Simulation summary

compound	symmetry	functional	remark	energy of mixing from HfS2Br2 and HfS2Cl2 in the P-1 structure [meV/atom]
Hf₂S₄BrCl₃	P1	LDA	doubtful: it includes the strain energy of another functional's geometry	2.275